First-principles data

## ordered EuTe$_{0.5}$S$_{0.5}$ (R-3m)
GGA-PBE results
crystallographic density D$_{x}$: 6.49 g cm⁻³
E$_{compound}$ − E$_{competing}$ phases: 41 meV atom⁻¹
atomization energy per atom: 4.24 eV atom⁻¹
DOS at E$_{F}$: 0.39 per eV per atom